scalar-relativistic r²SCAN predicts that a free pair of neutral arsenic and cadmium atoms (in the lowest electronic state located) has a HOMO level at 0.7 Å separation of -2.19 eV, a HOMO level at 0.8 Å separation of -3.71 eV, a HOMO level at 0.9 Å separation of -6.45 eV, a HOMO level at 1 Å separation of -6.27 eV, a HOMO level at 1.1 Å separation of -6.17 eV and a HOMO level at 1.2 Å separation of -5.91 eV.
rev-vdW-DF2 predicts that HCl on the bare palladium (111) surface (coverage 0.95 per nm², reacted: split into Cl (on Pd) and H (on Pd), 1 Cl-H bond opened) has a minimum Cl-Pd distance between adsorbate Cl and surface Pd of 2.40 angstrom.
r²SCAN-D4/SMD//B3LYP-D4 gives the water-induced splitting of the Si–N linkage of Si(NH2)2F-NHSiH3 (a molecular model of silicon nitride) in aqueous media (in neat water with 2 additional explicit waters, associative route) (remark: this method missed its lab check; ωB97M-V's Si-N barriers are far below those from measured etch rates) a ΔG‡ at 25 °C (maximum rise in G from the reactants or any prior minimum) of 55.0 kJ/mol and a log10(k_Eyring/s⁻¹) per bond at 25 °C in pure water of 3.2.
transition-state theory on HSE06-D3(BJ)//r²SCAN+rVV10 predicts that the reaction PH3(g) + H* → PH2* + H2(g) (exchange with a surface group; the two bonds swap partners) at a surface Si atom on H-covered Si0.5Ge0.5(001)-2×1, strained to the lattice of Si (−2.0%) (2.36 nm² cell) (remark: not checked against measurements; one random arrangement of the alloy) has a log10 of the rate in s⁻¹ per unoccupied site for gas-phase reactant at 1 Torr crossing the barrier at 400 °C of -10.7, a log10 of the rate in s⁻¹ per unoccupied site for gas-phase reactant at 1 Torr crossing the barrier at 600 °C of -7.5, a log10 of the rate in s⁻¹ per unoccupied site for gas-phase reactant at 1 Torr crossing the barrier at 800 °C of -5.5, a log10 of the rate in s⁻¹ per unoccupied site for gas-phase reactant at 1 Torr crossing the barrier at 1000 °C of -4.0, a log10 of the rate constant in s⁻¹ from the adsorbed state at 400 °C of -3.6 and a log10 of the rate constant in s⁻¹ from the adsorbed state at 600 °C of 0.0.
PBEsol predicts that Cl on the Si site at the coincidence interface between tetragonal MoSi2(110) and Ta-terminated TaN(0001) in the WC structure (A = 0.71 nm² per solute, coincidence lattice of 4:9 surface meshes, azimuthal rotation 0.1°, TaN strained by 2.8% and 2.5%) (remark: the same calculation in r2SCAN missed its lab check; an idealized interface, with no sites tried inside the TaN; the conductor would break within itself first) has a Rice-Wang change in cleavage work per impurity atom (negative when embrittling), impurity left on the MoSi2 side of the cleaved interface of -3.02 eV.
r²SCAN+rVV10 gives polar orthorhombic (Pca21) Hf0.5Zr0.5O2 with Ba on 6.25% of the cation sites and compensating vacancies on 3.12% of the O sites ((111) film at +2% biaxial strain, one quasi-random Hf15Zr15Ba2O62 cell) (remark: the polar phase is strongly distorted) an effective coordination number of Ba of 7.4, a mean interatomic distance from Ba to its bonded neighbors of 2.645 angstrom, an effective coordination number of Hf of 6.5, a mean interatomic distance from Hf to its bonded neighbors of 2.128 angstrom, an effective coordination number of Zr of 6.4 and a mean interatomic distance from Zr to its bonded neighbors of 2.146 angstrom.
r2SCAN predicts that an O atom (bonded to 1 In, 1 Ga and 2 Zn at 1.89 to 2.25 Å) in amorphous InGaZnO4 of low density (4.75 g/cm³) (defect-free, quenched sample 8) (remark: such values missed their lab check; a learned potential made the glass) has a ¹⁷O quadrupolar coupling constant C_Q of 3.30 MHz and an EFG asymmetry parameter η of 0.81.
r²SCAN ΔSCF predicts that a Va_{O}-Zn_{Sn} pair in tetragonal rutile SnO2 (charge 0, atom: Sn with 5 O at 1.95 to 2.04 Å, 2.3 Å from the defect) (remark: such values missed their lab check, which had only other elements) has a Sn 3d core-level shift relative to the perfect crystal of 0.56 eV, an initial-state term of ΔEB(Sn 3d) (defective minus perfect crystal) of 0.62 eV and a final-state term of the Sn 3d CLS (referenced to the defect-free bulk) of -0.06 eV.
rev-vdW-DF2 gives the reaction CH2C(CH2)O* → CH2C(CH)O* + H* on Ru(10-15) a dTS(C-H), breaking bond of 1.58 angstrom, a magnitude of the imaginary frequency at the transition state in the rigid-slab approximation of 850 cm^-1, a net adsorbate charge at the transition state from Bader analysis of -0.90 e and a ZPVE correction to the forward barrier height of -0.17 eV.
RPBE//r²SCAN+rVV10 predicts that the reaction O-AlCl2* + H → O-AlCl* + HCl (ligand's removal by a hydrogen atom; following O-H* + AlCl3 → O-AlCl2* + HCl; the grafted Al is bonded to one O and one OH of the surface) on α-cristobalite SiO2(101) with 4.9 single silanols per nm² (1.63 nm² cell) (remark: not checked against measurements) has a pre-reaction adsorption energy, negative when bound of 0.08 eV, a reaction energy after desorption of the gaseous product, relative to the separated reactants of 0.52 eV, an E(adsorbed products) − E(separated reactants), before desorption of 0.48 eV and a product desorption energy of 0.03 eV.
HISS gives interstitial H in amorphous In-Zn oxide (In:Zn = 5:1) (174-atom sample no. 1) (remark: a learned potential made the glass; not checked against measurements) a (+1/-1) transition level below the conduction band minimum (most stable site for each charge state, hydride only for charge -1) of -0.89 eV and a (+1/-1) charge transition level below the conduction band minimum, between the most stable site of each charge state of -0.62 eV.
PBEsol predicts that wurtzite Al0.75Sc0.25N with silicon substituted on 6.25% of cation sites and a compensating cation-vacancy concentration of 2.08% of cation sites ((0001) film, in-plane biaxial strain +2%, a single quasi-random Al32Sc12Si3N48 configuration) (remark: not checked against measurements) has an ε⊥^S (static, E ⊥ c) of 10.13 and an ε33^S (static) of 14.78.
harmonic transition-state theory on r²SCAN+rVV10//rev-vdW-DF2 gives SiCl3F_ads → SiCl2F_ads + Cl_ads on silicon-terminated TiSi2(111) with the C54 structure (remark: the same calculation in rev-vdW-DF2 missed its lab check on barriers) a log₁₀ of the forward rate constant kf (s⁻¹) at 200 °C of 3.6, a log₁₀ of the forward rate constant kf (s⁻¹) at 300 °C of 5.1, a log₁₀ of the forward rate constant kf (s⁻¹) at 400 °C of 6.2, a log₁₀(k_−1/s⁻¹), reverse step, per site with θ = 1 for each reacting adsorbate, T = 300 °C of 0.6 and a log10 of the reactive sticking coefficient at 300 °C of -8.1.
LAK on r²SCAN geometries predicts that an O atom (bonded to 2 Ga and 1 Zn; 2.99 Å from the defect) at interstitial H (charge -1; as H on metal; nearest metals In at 1.8 Å, Ga at 1.9 Å, Zn at 3.3 Å, In at 3.4 Å and In at 3.4 Å) in amorphous In-Ga-Zn oxide (In:Ga:Zn = 2:2:1) (remark: such values missed their lab check; a learned potential made the glass; usually not the lowest form at this charge; includes a lasting rearrangement of the glass) has a ¹⁷O quadrupolar coupling constant C_Q of 4.90 MHz.
RPBE//rev-vdW-DF2 gives CH3NH2* → CH2NH2* + H* on Ru/Si-terminated RuSi(110) with the CsCl structure an activation energy from the adsorbed reactant of 1.42 eV and an Ea,app (from the gas-phase reactant) of 0.92 eV.
transition-state theory on optB88-vdW//r²SCAN+rVV10 gives the reaction Mo(CO)6 → MoC6O6(NH2)* (in which the surface's Si-N bond parts, with what it took from the surface in brackets) at a full inhibitor layer of 1,2,4-triazole (bound by triazole + NH2* → C2H2N3* + NH3; 3.4 per nm²) on amorphous Si3N4 with 4.3 NH2 and 4.3 NH per nm² (1.16 nm² cell, gas at 10 Pa) (remark: not checked against measurements; its edge-sharing tetrahedra may be unusually reactive; one patch of a glass that a learned potential made; the slab has a lower form; with estimated vibrations) a base-10 logarithm of the per-site net rate in s⁻¹ at 150 °C, assuming no competing reactions of -15.5, a base-10 logarithm of the per-site net rate in s⁻¹ at 250 °C, assuming no competing reactions of -12.6 and a base-10 logarithm of the per-site net rate in s⁻¹ at 350 °C, assuming no competing reactions of -10.8.
r²SCAN+rVV10 gives a 5-atom W cluster on bare WC(0001), ending in W (lowest-energy flat-lying configuration) a shortest W-W distance in the cluster of 2.51 angstrom, a closest contact with a surface W atom of 2.51 angstrom, a Q_Bader of the cluster of -0.79 e, a sum of the Hirshfeld spin moments of the cluster atoms of 0.7 μB and a cluster–support adhesion energy, E_adh (gas-phase cluster fixed in the adsorbed geometry as reference, positive for binding) of 19.88 eV.
a mean-field microkinetic model on r²SCAN+rVV10//rev-vdW-DF2 (worse than guessing on published processes) predicts that the Mo(PhMe)2/purge/(CH3)2NNH2/purge recipe for thermal ALD of Mo on Mo(110) (doses: 10 Pa for 2 s then 100 Pa for 10 s, with 5 s purges) (remark: this model missed its lab check; the model has no sink for the precursor's carbon, so any that stays limits growth; saturation is unsure, as dense layers rebuild the surface; no growth of Mo, with solid C favoured; that may be false, as this functional puts deposition too far uphill) has a net Mo GPC at 100 °C of 0.00 atoms/nm², a net Mo GPC at 300 °C of 0.00 atoms/nm² and a net Mo GPC at 400 °C of 0.00 atoms/nm².
LDA gives rutile TiO2 with 2 Sc for Ti and 1 O vacancy in 8 formula units (lowest arrangement found, (101) film clamped to the lattice of IrO2, space group P1) (remark: not checked against measurements) a strain-induced energy change ΔE from the zero-stress state of 30.2 meV per formula unit, an average biaxial stress (+ tensile, − compressive) of -6.9 GPa, an in-plane film strain due to the basal lattice mismatch (positive if tensile) of -3.40 % and an in-plane strain ε∥ applied via c (> 0 for tension) of 3.85 %.
PBEsol predicts that the anatase polymorph of TiO2 with 1 O-site vacancy and substitution of 2 Ti by Lu per 8 formula units (most favorable arrangement found, P1 symmetry, no external stress, a ≤ b in the ideal anatase frame) (remark: the same calculation in r2SCAN+rVV10 missed its lab check; the anatase cell is probably only metastable; the anatase cell is partly reconstructed) has a soft-mode frequency along the a axis of 509 cm^-1, a frequency of the soft mode polarized along b of 120 cm^-1, a soft-mode frequency along the c axis of 240 cm^-1, a fractional soft-mode contribution to ε_ion along a of 0.15, a relative weight of the soft mode in the phonon part of the permittivity (E ∥ b) of 0.15 and a ratio of the soft-mode dielectric strength to the ionic permittivity along c of 0.12.
ωB97M-V/SMD//B3LYP-D4 gives the oxidation of the germanium model compound GeH(GeH3)(OH)–GeH3 at its Ge–Ge bond with AcOOH in water (3 additional explicit water molecules, 1 M etchant, stepwise oxidation) (remark: this method missed its lab check) a reactant complex (RC) electronic energy relative to infinitely separated reactants of -42.0 kJ/mol, an electronic energy of TS1 (Ge–O bond formation and 2 H transfers) relative to the separated reactants of 22.0 kJ/mol, a first-intermediate (adduct) electronic energy relative to the free reactants of 20.9 kJ/mol, an electronic energy of the second transition state (2 hydrogen transfers) with respect to the isolated reactants of 21.6 kJ/mol, an electronic energy of the second intermediate (adduct) relative to the isolated reactants of -37.3 kJ/mol and a product complex (PC) electronic energy relative to infinitely separated reactants of -424.1 kJ/mol.
HSE06-D3(BJ)//r²SCAN+rVV10 gives the reaction AlBr* + 2 F* → AlF2Br(g) at the added Al atom (originally bonded to 5 F) on α-AlF3(01-12) with a single AlF3 ad-unit (surface unit cell of 1.92 nm²) (remark: not checked against measurements) an etch product desorption energy of 3.10 eV.
r2SCAN gives hexagonal GaN (P63mc) in which Be substitutes for 2.08% of the Ga (dopant concentration 9.2×10²⁰ cm⁻³) (neutral impurities periodically arranged on sites of 3m symmetry, cell dimensions from r2SCAN for the undoped crystal) (remark: not checked against measurements) a ⟨dNN⟩ around Be of 1.825 angstrom, a distance from Be to its closest neighboring atom of 1.821 angstrom, a longest first-neighbour distance around the beryllium atom of 1.827 angstrom, a displacement of the Be atom from its ideal lattice site of 0.01 angstrom and an average first-nearest-neighbor (1NN) distance at the host site prior to substitution of 1.948 angstrom.
HSE06+rVV10 on r²SCAN+rVV10 geometries gives one K atom on free-standing monolayer h-BN with a four-atom hole (one B and its three neighbours) (remark: not checked against measurements) a through-plane migration barrier across the sheet from the landing site of 2.52 eV.
ωB97M-V/SMD//B3LYP-D4 predicts that the aqueous oxidation of the Si-Si bond of Si(SiH3)(NH2)(OH)-SiH3 (a cluster model of silicon with nitrogen) by HO2⁻ (3 further explicit waters, etchant at 1 mol/L, multistep oxidation) (remark: this method missed its lab check) has a gas-phase electronic contribution to the activation free energy at 25 °C of 17.0 kJ/mol, an implicit solvation contribution to the free energy barrier at 25 °C of 5.4 kJ/mol, a ΔZPE‡ at 25 °C of -1.2 kJ/mol, a thermal enthalpy contribution to the Gibbs free energy of activation at 25 °C of -1.7 kJ/mol and an entropy term (-TΔS) of the free energy barrier at 25 °C of 4.8 kJ/mol.
transition-state theory on HSE06-D3(BJ)//r²SCAN+rVV10 predicts that the reaction O-H* + Mo(NMe2)4 → O-Mo(NMe2)3* + HNMe2 (Mo(NMe2)4 = tetrakis(dimethylamido)molybdenum) on hydroxylated monoclinic ZrO2(-111), with 4.5 bridging OH per nm² (1.33 nm² cell, gas at 10 Pa) (remark: r2SCAN+rVV10 missed its lab check on sticking probabilities; a lower path may exist; includes a rearrangement of the surface; its electronic state is in doubt) has an Arrhenius activation energy Ea with the adsorbed state as initial state, T = 250 °C of 0.62 eV and a log10 of the forward rate constant from the adsorbed state (s⁻¹) at 250 °C of 6.4.
transition-state theory on optB88-vdW//r²SCAN+rVV10 predicts that dimethylbis(methylcyclopentadienyl)hafnium adsorbed on a full inhibitor layer of acetic acid (bound by AcOH + OH* → C2H3O2* + H2O; 6.7 per nm²), less one molecule per cell, on amorphous HfO2 with 6.7 OH per nm² (1.19 nm² cell, gas at 10 Pa) (remark: not checked against measurements; one patch of a glass that a learned potential made; with estimated vibrations) has a log10 of the equilibrium fractional coverage of the molecular (non-dissociated) precursor state at 250 °C, ignoring its reactions of -5.3.
ωB97X-D3(BJ) predicts that gaseous PS2⁺ (singlet, rearranged, cation of: phosphorus disulfide) has a q_Hirshfeld(P) of 0.54 e and a Hirshfeld charge q(S) per atom of 0.23 e.
r²SCAN+rVV10 gives one calcium atom on free-standing monolayer 1H-WS2 with a vacancy of one tungsten and three of its sulfur neighbours (cut from the upper face) (relaxed adsorption geometry, approach from above, periodic sheet of 77 atoms) a HOMO energy referenced to vacuum at the atom-bearing face of -5.39 eV and a LUMO energy relative to the vacuum level on the atom's side of -4.75 eV.
PBEsol predicts that a random distribution of aluminum vacancies in Al3Ti (I4/mmm) (tetragonal D022, Al-site defect fraction 4%, equivalent to 3.1 in every 100 lattice sites) has a typical Ti–Ti nearest-neighbor distance of 3.79 angstrom, a typical separation of Ti from its nearest Al neighbour of 2.69 angstrom and a typical Al–Al nearest-neighbor distance of 2.69 angstrom.
RPBE gives the exchange of a solute Re atom with a neighboring Ir vacancy in Ir (Fm-3m) (jump vector (0, 0.5, 0.5) in fractional coordinates, jump length 2.72 Å) (remark: not checked against measurements; not relaxed in its magnetic state) a saddle-point energy relative to the initial state of 3.18 eV.
r²SCAN+rVV10 on rescaled rev-vdW-DF2 geometries gives the Ru_Si defect 1.9 Å beneath the Co/Si-terminated (110) surface of CoSi2 (remark: the same calculation in rev-vdW-DF2 missed its lab check on pure metals) a ΔE_sub (Ru from Ru(s), Si to Si(s)) of 1.02 eV and a solute segregation energy (zero at the corresponding site 3.8 Å deep, negative where this site is more stable) of 0.10 eV.